With optB88-vdW//rev-vdW-DF2, we obtain for the reaction Ta((CH3)3CN)(N(CH3)2)2(NH2)* + H* → Ta((CH3)3CN)(N(CH3)2)(NH2)* + HN(CH3)2* on N-terminated ε-TaN(10-11) (remark: this method puts whole depositions too far uphill) a reaction energy with each species adsorbed separately of -0.53 eV.
With r2SCAN+rVV10//rev-vdW-DF2, we obtain for the reaction Rh(cyclo[CH2CH2CHCHCH2CHCHCH])(Cp)* → Rh(Cp)* + cyclo[CH2CH2CHCHCH2CHCHCH]* on Rh(111) (remark: this method puts whole depositions too far uphill; a bond is so stretched that an adsorbate may be little more than its pieces; the slab's lower magnetic state isn't used) a reaction energy with each species adsorbed separately of -0.31 eV.